crystal & space group & case & theory & remark & result \\
\hline
Si & - & manganese at an interstitial site adjacent to a substitutional gold dopant, charge +1, spin 3/2, about C3v symmetry, nucleus: Si with 4 Si at 2.34 to 2.35 Å, 4.84 Å from the atom with the most spin, mean of 3 alike & PBEsol on HSE06 geometries & may be spin-contaminated; sensitive to the k-mesh & spin-up minus spin-down electron count in the atom's Voronoi cell 0.029 electrons \\
hafnium oxide HfO$_{2}$ & #29 & hydrogen at an interstitial site adjacent to an yttrium substitutional on hafnium, charge 0, C1 symmetry, local vibrational mode: the highest of 2, mainly a stretch of O-H & PBEsol at r²SCAN's lattice & - & mode frequency (harmonic) 3376 1/cm \\